Simulation summary

Within G0W0+BSE, cubic rubidium calcium tribromide is found to have a refractive index at 589 nm with excitons of 1.744. Within HSE06+BSE, chalcopyrite magnesium silicon nitride ((001)-plane biaxial strain: +3%) is found to have a refractive index at 589 nm with excitons of 2.173. Within HSE06+BSE, TlSnBr<sub>3</sub> (R-3, rhombohedral) is found to have a refractive index at 589 nm with excitons of 2.678. Within HSE06+BSE, Mg<sub>2</sub>SSe (R-3m, rhombohedral) (10 GPa) is found to have a refractive index at 589 nm with excitons of 2.584. Within G0W0+BSE, MgB<sub>2</sub>GeN<sub>4</sub> (I-42m, tetragonal) (uniaxial strain ε = +1.2% along [100]) is found to have a refractive index at 589 nm with excitons of 2.281. Within HSE06+BSE, wurtzite AlN (P63mc) (+0.5% uniaxial strain along [0001]) is found to have a refractive index at 589 nm with excitons of 2.211. In the lab, unstrained AlN (P63mc) shows a refractive index of 2.1 (infrared). Within HSE06+BSE, 3C-SiC (F-43m) (+4.5% biaxial strain in the (111) plane, other dimensions held) is found to have a refractive index at 589 nm with excitons of 2.839. Measurements on unstrained SiC (cubic, F-43m) find a refractive index of 2.65 (at 589 nm). InAl<sub>5</sub>N<sub>6</sub> (P31m, trigonal) was studied in HSE06+BSE, where its refractive index at 589 nm with excitons equals 2.296. sodium metaaluminate (P4<sub>1</sub>2<sub>1</sub>2, tetragonal) was studied in HSE06+BSE, where its refractive index at 589 nm with excitons equals 1.696. As measured, NaAlO2 (Pna21) has a refractive index of 1.566 (at 589 nm). Within HSE06+BSE, strontium gallate (C2, monoclinic) (cell parameters taken from SrAl<sub>2</sub>O<sub>4</sub>) is found to have a refractive index at 589 nm with excitons of 1.852. Sr3SSe2 (P-3m1) (+1% uniaxial strain along [1-100], other dimensions held) was studied in HSE06+BSE, where its refractive index at 589 nm with excitons equals 2.465. Within HSE06+BSE, carbon (Fd-3m, cubic) (uniaxial strain ε = -2.4% along [111]) is found to have a refractive index at 589 nm with excitons of 2.504. Experiment gives unstrained C (diamond, Fd-3m) a refractive index of 2.42 (average index). CaMgS2 (P4/mmm) (+3.6% biaxial strain in the (001) plane) was studied in HSE06+BSE, where its refractive index at 589 nm with excitons equals 2.597. Within HSE06+BSE, gamma′-gallium(II) selenide ((0001)-plane biaxial strain: -4.5%) is found to have a refractive index at 589 nm with excitons of 2.972. When unstrained GaSe (phase not stated) is measured, the refractive index is 3 (at 514 nm). Al<sub>2</sub>B<sub>3</sub>N<sub>5</sub> (R3m, rhombohedral) ((0001)-plane biaxial strain: -1.5%) was studied in HSE06+BSE, where its refractive index at 589 nm with excitons equals 2.139. Within HSE06+BSE, B<sub>2</sub>NP (I-42d, tetragonal) is found to have a refractive index at 589 nm with excitons of 2.752. Within HSE06+BSE, zinc-blende BeS (F-43m) (+1% biaxial strain in the (111) plane) is found to have a refractive index at 589 nm with excitons of 2.495. Rb<sub>2</sub>MgSiSe<sub>4</sub> (I-42m, tetragonal) (cell parameters taken from Rb<sub>2</sub>MgSiS<sub>4</sub>) was studied in HSE06+BSE, where its refractive index at 589 nm with excitons equals 2.477. In<sub>4</sub>SiGe<sub>3</sub>O<sub>14</sub> (R-3m, rhombohedral) was studied in HSE06+BSE, where its refractive index at 589 nm with excitons equals 2.064. Sr<sub>2</sub>HfSnO<sub>6</sub> (C2/m, monoclinic) was studied in HSE06+BSE, where its refractive index at 589 nm with excitons equals 2.076. Within HSE06+BSE, LaSH (P-6m2, hexagonal) is found to have a refractive index at 589 nm with excitons of 2.822. MgSc<sub>2</sub>SnO<sub>6</sub> (R3, rhombohedral) was studied in HSE06+BSE, where its refractive index at 589 nm with excitons equals 2.107. KNaSr2Br6 (R3) was studied in HSE06+BSE, where its refractive index at 589 nm with excitons equals 1.830. MgGa2SiN4 (I-42m) (at 9 GPa) was studied in G0W0+BSE, where its refractive index at 589 nm with excitons equals 2.234. Within HSE06+BSE, GaGeO3 (P-31m) (-1.2% uniaxial strain along [11-20]) is found to have a refractive index at 589 nm with excitons of 1.967. Within HSE06+BSE, ScAlN<sub>2</sub> (R-3m, rhombohedral) (8 GPa) is found to have a refractive index at 589 nm with excitons of 2.837. Within G0W0+BSE, RbAlSe<sub>2</sub> (I4/mcm, tetragonal) is found to have a refractive index at 589 nm with excitons of 2.264. Pb<sub>2</sub>ZnO<sub>2</sub>Br<sub>2</sub> (C2/m, monoclinic) was studied in HSE06+BSE, where its refractive index at 589 nm with excitons equals 2.586. Within HSE06+BSE, wurtzite zinc(II) sulfide is found to have a refractive index at 589 nm with excitons of 2.602. Measurements on ZnS (zincblende, F-43m) find a refractive index of 2.37 (average index). Mg<sub>2</sub>ZnO<sub>3</sub> (I4/mmm, tetragonal) was studied in G0W0+BSE, where its refractive index at 589 nm with excitons equals 1.863. cubic monocalcium silicate perovskite (uniaxial strain ε = -1% along [001]) was studied in HSE06+BSE, where its refractive index at 589 nm with excitons equals 1.965. In experiments on unstrained CaSiO3 (wollastonite, P-1), the refractive index is 1.63 (at 589 nm, single value). MgZn2O3 (I-4m2) was studied in HSE06+BSE, where its refractive index at 589 nm with excitons equals 2.071.